Computed values

Compound  Space group  Case  Functional  Remark  Energy relative to the most stable terrace site [eV]
Cu (copper)  Fm-3m  H atom adsorption on the (111) surface, unreconstructed, with the A step (close-packed, with a square microfacet), on the vicinal (557) surface with terraces 12.4 Å wide, one H per 7.6 Å of step, with H at the step, in an fcc hollow, bonded to 1 Cu of the step's edge and 2 Cu of the terrace  RPBE on rescaled PBEsol geometries  not checked against measurements  0.01
Ag (silver)  Fm-3m  Cl atom adsorption on the (111) surface, unreconstructed, with the A step (close-packed, with a square microfacet), on the vicinal (557) surface with terraces 14.1 Å wide, one Cl per 8.6 Å of step, with Cl in the terrace's middle, in an hcp hollow, bonded to 3 Ag of the terrace  r2SCAN+rVV10 on rescaled PBEsol geometries  not checked against measurements  0.03
Mo (molybdenum)  Im-3m  C atom adsorption on the (110) surface, unreconstructed, with the step along [1-11], on the vicinal (5 4 -1) surface with terraces 11.5 Å wide, one C per 8.1 Å of step, with C at the step, bonded to 1 Mo of the step's edge, 1 Mo of the terrace and 2 Mo of the step's foot  GGA-PBEsol  not checked against measurements  0.09
Ru (ruthenium)  P63/mmc  N atom adsorption on the (0001) surface, unreconstructed, with the A step (close-packed, with a square microfacet), on the vicinal (01-19) surface with terraces 10.5 Å wide on average, between A and B steps in turn, one N per 8.1 Å of step, with N at the step, in an hcp hollow, bonded to 2 Ru of the step's edge and 1 Ru of the terrace  RPBE on rescaled PBEsol geometries  not checked against measurements  -0.05